Computed values

We ran PBE0-D3(BJ)//ωB97X-D3(BJ) on the F-loss channel forming ZrF3(OH2)⁻ in DEA to gaseous ZrF4(OH2) (remark: not checked against measurements) and found that its thermochemical onset at 0 K is 5.94 eV.

When the gas-phase dissociative electron attachment e⁻ + Co(CO)(NO)(PH3) → Co(CO)(PH3)⁻ + NO is calculated with CCSD(T)//ωB97X-D3(BJ) (remark: not checked against measurements; some of this molecule's thresholds have a large triples correction; a ground state's spin is unsure; a structure keeps a stray imaginary mode), the thermochemical onset at 0 K is 1.85 eV.